Computed values

| Compound | Symmetry | Case | Method | Remark | Φ [eV] |
|---|---|---|---|---|---|
| intermetallic ScAl | No. 221 | isolated [111] wire in vacuum, 1 nm in diameter,, 24 atoms per repeat, as Al12Sc12 | PBEsol on rescaled r2SCAN geometries | this method missed its lab check on elements' work functions; partly reconstructed from the ideal cut | 3.57 |